DFT results

HSE06 predicts that MgH<sub>4</sub>O<sub>2</sub>At<sub>2</sub> in C2/m has a lattice parameter a of 8.870 Å, a lattice constant b of 9.474 Å and a cell parameter along the c axis of 4.381 Å. r2SCAN gives substitutional Ni on the Cu site (9-fold site) in KCu<sub>3</sub>Se<sub>2</sub> in C2/m (1 out of 18) a lattice parameter a of 15.09 Å, a lattice constant b of 4.002 Å, a cell parameter along the c axis of 8.411 Å, a mean dopant–neighbour distance over the 9 closest atoms of 2.638 Å and a volume change per atom of -0.274 %.